Calculated properties

| formula | symmetry | case | theory | remark | result |
|---|---|---|---|---|---|
| Sc4SbS4 | C2/m | - | HSE06 hybrid DFT | - | DOS within ~0.4 eV of E_F 0.261 states/eV per atom |
| Mn4BeSn7 | Imm2 | far pair | DFT (PBEsol) | - | DOS within ~0.4 eV of E_F 0.585 states/eV per atom; spin polarization near the Fermi level -22.79 %; maximum local spin moment 2.311 Bohr magnetons; pair interaction energy (negative = attractive) -0.098 eV |
| Hf3B2Bi | P6_3/mmc | - | r2SCAN+SOC | doubtful | DOS within ~0.4 eV of E_F 0.366 states/eV per atom |
| purple gold (AuAl2) | - | Ga_Al defect, 1-in-16 replacement | TM | - | DOS within ~0.4 eV of E_F 0.292 states/eV per atom |
| In2BiSe | Fddd | - | BEEF-vdW | - | DOS within ~0.4 eV of E_F 0.340 states/eV per atom |
| LaAg2Zn | R-3m | v_Zn^{0} defect, calculated in a cell of 32 atoms | vdW-DF-cx | - | DOS within ~0.4 eV of E_F 0.661 states/eV per atom |
| Pt2Cu4Al | Cm | - | DFT (PBEsol) | - | DOS within ~0.4 eV of E_F 0.402 states/eV per atom |
| LaCu2Zn4 | I4/mmm | - | DFT (PBEsol) | - | DOS within ~0.4 eV of E_F 0.306 states/eV per atom |
| NaLi3PtO4 | Cm | - | OFR2 | doubtful: a missing or small moment may come from starting with too little spin, or none | DOS within ~0.4 eV of E_F 0.720 states/eV per atom |
| RhAl3 | P4_2/mnm | - | LAK | - | DOS within ~0.4 eV of E_F 0.202 states/eV per atom |
| TaW3S7Se | Cm | Sb substituting for S (site 2 of 7), 1 in 14 | GFN1-xTB (tight binding) | - | DOS within ~0.4 eV of E_F 0.383 states/eV per atom |
| La2GaTe | Cmcm | Al_Ga defect, 1-in-8 replacement | DFT (PBEsol) | - | DOS within ~0.4 eV of E_F 0.834 states/eV per atom |
| TaRu3Si2 | P4/mmm | neutral C interstitial, 24-atom cell | DFT (PBEsol) | - | DOS within ~0.4 eV of E_F 0.368 states/eV per atom |
| Co6NiCu3 | P3m1 | - | r2SCAN+rVV10 | - | DOS within ~0.4 eV of E_F 0.718 states/eV per atom; spin polarization near the Fermi level -61.27 %; maximum local spin moment 1.895 Bohr magnetons |
| ZrTa2Ir2Ga2 | R-3m | - | MS0 | - | DOS within ~0.4 eV of E_F 0.374 states/eV per atom |
| AuCu5Sn4Bi2 | P3m1 | v_Bi^{0} defect (next to 6 Cu), calculated in a cell of 36 atoms | BEEF-vdW | - | DOS within ~0.4 eV of E_F 0.388 states/eV per atom |
| Sr2Ir3CuGe4 | C222 | Al_Ge defect (site 1 of 3), 1-in-12 replacement | BEEF-vdW | - | DOS within ~0.4 eV of E_F 0.583 states/eV per atom |
| SrScPd2Al | I-4m2 | Pb_Al defect, 1-in-5 replacement | DFT-LDA | - | DOS within ~0.4 eV of E_F 0.732 states/eV per atom |
| ScFeIn5 | Pmmm | Cr_Fe defect, 1-in-4 replacement | DFT-LDA | - | DOS within ~0.4 eV of E_F 0.558 states/eV per atom; spin polarization near the Fermi level 1.58 %; total spin magnetic moment of the cell 1.667 Bohr magnetons; maximum local spin moment 3.208 Bohr magnetons |
| Na2LiAu3 | P6_3/mmc | K_Na defect, 1-in-12 replacement | HSE06 hybrid DFT | - | DOS within ~0.4 eV of E_F 0.220 states/eV per atom |
| Mn2AgAl3 | P4/mmm | - | HSE06 hybrid DFT | - | DOS within ~0.4 eV of E_F 0.284 states/eV per atom; spin polarization near the Fermi level -23.36 %; maximum local spin moment 3.567 Bohr magnetons |
| Zr2Cu2Ga3 | P21/m | neutral Ga vacancy (3-fold site), 28-atom cell | DFT (PBEsol) | - | DOS within ~0.4 eV of E_F 0.500 states/eV per atom |
| SnS | Amm2 | Al_Sn defect (4-fold site), 4.17% Al substitution | DFT-LDA | - | DOS within ~0.4 eV of E_F 0.122 states/eV per atom |
| Mg2Ti4CN | P-3m1 | P_C defect, 1-in-4 replacement | OFR2 | - | DOS within ~0.4 eV of E_F 0.677 states/eV per atom |